With HSE06, we obtain for AuBa [P6_3/mmc, No. 194] an elastic modulus C13 of 17.79 GPa, an elastic modulus C33 of 73.57 GPa, an elastic modulus C44 of 13.05 GPa, a Poisson's ratio (Voigt–Reuss–Hill average) of 0.310, a polycrystalline longitudinal sound velocity of 2.569 km/s and a polycrystalline transverse sound velocity of 1.347 km/s.